DFT results

We ran PBE on WSn3S8 in R-3m and found that its D(E) averaged from about 0.4 eV below to about 0.4 eV above E$_{F}$ is 0.398 states/eV per atom.

We ran BLYP on a neutral W vacancy defect (site 2 of 2) in NW in P6$_{3}$/mmc, No. 194 (cell size N$_{atoms}$ = 32) and found that its D(E) averaged from about 0.4 eV below to about 0.4 eV above E$_{F}$ is 0.323 states/eV per atom.

When a neutral Ni vacancy in Ni3N in P6322 (24-atom cell) is calculated with PBEsol, the D(E) averaged from about 0.4 eV below to about 0.4 eV above E$_{F}$ is 0.710 states/eV per atom.

We ran TPSS on Cs substituting for Sr in SrAu5 in P6/mmm (16.7% Cs) and found that its D(E) averaged from about 0.4 eV below to about 0.4 eV above E$_{F}$ is 0.334 states/eV per atom.

We ran PBEsol on an Au atom occupying a Cu lattice site in NiAs-type CuSn in P6$_{3}$/mmc, No. 194 (25% Au doping) and found that its D(E) averaged from about 0.4 eV below to about 0.4 eV above E$_{F}$ is 0.330 states/eV per atom.

When Mg$_{2}$PtSi in P6$_{3}$/mmc, No. 194 is calculated with r²SCAN, the D(E) averaged from about 0.4 eV below to about 0.4 eV above E$_{F}$ is 0.212 states/eV per atom.

When O$_{6}$Sr$_{2}$TaV in P4/mmm, No. 123 is calculated with r²SCAN, the D(E) averaged from about 0.4 eV below to about 0.4 eV above E$_{F}$ is 0.153 states/eV per atom, the spin polarization near the Fermi level is 97.78 % and the largest atomic spin magnetic moment is 1.771 Bohr magnetons.

We ran PBEsol on a neutral C vacancy in HfZrCN in P3m1 (36-atom cell) and found that its D(E) averaged from about 0.4 eV below to about 0.4 eV above E$_{F}$ is 0.286 states/eV per atom.

We ran PBEsol on AlCoNiRh$_{2}$Ti$_{3}$ in Amm2, No. 38 and found that its D(E) averaged from about 0.4 eV below to about 0.4 eV above E$_{F}$ is 1.020 states/eV per atom, its spin polarization near the Fermi level is 7.83 % and its E$_{mix}$ (ref. Rh$_{2}$CoNiAl$_{4}$ and Rh$_{2}$CoNiTi$_{4}$, both P4/mmm) is -8.042 meV per atom.

We ran PBEsol on ordered PtGe$_{0.25}$Si$_{0.75}$ in Pm, No. 6 and found that its D(E) averaged from about 0.4 eV below to about 0.4 eV above E$_{F}$ is 0.249 states/eV per atom.

When WMoO2S2 in P-6m2 is calculated with optB86b-vdW, the D(E) averaged from about 0.4 eV below to about 0.4 eV above E$_{F}$ is 0.155 states/eV per atom.

When Zr4Co7Ge6 in Im-3m is calculated with revPBE, the D(E) averaged from about 0.4 eV below to about 0.4 eV above E$_{F}$ is 0.534 states/eV per atom.

When MnP-type NiSi in Pnma is calculated with r2SCAN+rVV10, the D(E) averaged from about 0.4 eV below to about 0.4 eV above E$_{F}$ is 0.246 states/eV per atom.

When the (11-20) surface plane of B8 AlAs (t$_{film}$ = 7.5 Å) is calculated with PBEsol (remark: doubtful), the D(E) averaged from about 0.4 eV below to about 0.4 eV above E$_{F}$ is 0.235 states/eV per atom.

When WMo2C3 in P-6m2 is calculated with PBEsol, the D(E) averaged from about 0.4 eV below to about 0.4 eV above E$_{F}$ is 0.211 states/eV per atom.

We ran PBE on a neutral O vacancy defect (site 2 of 2) in IrO$_{2}$ in Cmmm, No. 65 (biaxially strained by +1% in the (110) plane, cell of 24 atoms) and found that its D(E) averaged from about 0.4 eV below to about 0.4 eV above E$_{F}$ is 0.491 states/eV per atom.

We ran PBEsol on a H atom occupying an O lattice site in CsO$_{6}$Os$_{2}$ in I4$_{1}$/amd, No. 141 (1/24 substitution) and found that its D(E) averaged from about 0.4 eV below to about 0.4 eV above E$_{F}$ is 0.542 states/eV per atom.

We ran PBE on a neutral W vacancy defect in a sheet of NbS$_{3}$SeW (cell size N$_{atoms}$ = 36) and found that its D(E) averaged from about 0.4 eV below to about 0.4 eV above E$_{F}$ is 0.484 states/eV per atom.

We ran PBEsol on a neutral Te vacancy defect (next to 1 Ag and 3 In) in AgInTe$_{2}$ in R3m, No. 160 (cell size N$_{atoms}$ = 28) and found that its D(E) averaged from about 0.4 eV below to about 0.4 eV above E$_{F}$ is 0.399 states/eV per atom.

We ran TPSS on a W atom occupying a Zr lattice site in C$_{2}$NTaZr$_{2}$ in I4/mmm, No. 139 (1/10 substitution) and found that its D(E) averaged from about 0.4 eV below to about 0.4 eV above E$_{F}$ is 0.295 states/eV per atom.

We ran GFN1-xTB (tight binding) on a sheet of NbWS4 and found that its D(E) averaged from about 0.4 eV below to about 0.4 eV above E$_{F}$ is 0.566 states/eV per atom and its average in-plane Young's modulus of the sheet is 72.18 N/m.

We ran WC on N$_{4}$TaTi$_{3}$ in P-3m1, No. 164 and found that its D(E) averaged from about 0.4 eV below to about 0.4 eV above E$_{F}$ is 0.601 states/eV per atom.

When Fe in I4/mmm is calculated with PBE, the D(E) averaged from about 0.4 eV below to about 0.4 eV above E$_{F}$ is 1.273 states/eV per atom and the largest atomic spin magnetic moment is 1.585 Bohr magnetons. Experimentally, Fe (γ (fcc)) has an ordered moment of 0.7 μB (for Fe, precipitates in fcc copper, 1.5-4.6 K, neutron diffraction).

We ran r²SCAN on Sb substituting for S (next to 2 Mo and 1 Re) in MoReS2Te2 in Imm2 (6.25% Sb) and found that its D(E) averaged from about 0.4 eV below to about 0.4 eV above E$_{F}$ is 0.406 states/eV per atom.

We ran PBEsol on ordered Sn$_{0.125}$Ge$_{0.625}$Si$_{0.25}$ in P3m1, No. 156 and found that its D(E) averaged from about 0.4 eV below to about 0.4 eV above E$_{F}$ is 0.095 states/eV per atom.

We ran PBE+D3(BJ) on a neutral Cu vacancy defect in CuSbSr in P6$_{3}$/mmc, No. 194 (cell size N$_{atoms}$ = 24) (remark: doubtful) and found that its D(E) averaged from about 0.4 eV below to about 0.4 eV above E$_{F}$ is 0.149 states/eV per atom.

When an O atom occupying a N lattice site (next to 6 Nb) in C$_{2}$N$_{2}$Nb$_{3}$Ta in Pmm2, No. 25 (12.5% O doping) is calculated with PBEsol, the D(E) averaged from about 0.4 eV below to about 0.4 eV above E$_{F}$ is 0.486 states/eV per atom.

When a neutral Pt vacancy defect in MgCu2-type Pt$_{2}$Sr (cell size N$_{atoms}$ = 24) is calculated with LDA, the D(E) averaged from about 0.4 eV below to about 0.4 eV above E$_{F}$ is 0.541 states/eV per atom.

When a neutral S vacancy defect (next to 3 W) in S$_{2}$Se$_{2}$TaW in P3m1, No. 156 (cell size N$_{atoms}$ = 24) is calculated with PBE+D3(BJ), the D(E) averaged from about 0.4 eV below to about 0.4 eV above E$_{F}$ is 0.409 states/eV per atom.

We ran PBEsol on Se substituting for C in Hf4C3N in Pm-3m (1 in 12) (remark: doubtful: the k-mesh, or the interpolation on it, may be too coarse) and found that its D(E) averaged from about 0.4 eV below to about 0.4 eV above E$_{F}$ is 0.197 states/eV per atom.

When IrNi$_{4}$PdSi$_{8}$Zr$_{2}$ in Pm, No. 6 is calculated with PBE, the D(E) averaged from about 0.4 eV below to about 0.4 eV above E$_{F}$ is 0.346 states/eV per atom.

When a Ge atom occupying a Si lattice site in fluorite-type CoSi$_{2}$ in Fm-3m, No. 225 (1/16 substitution) is calculated with LDA, the D(E) averaged from about 0.4 eV below to about 0.4 eV above E$_{F}$ is 0.375 states/eV per atom.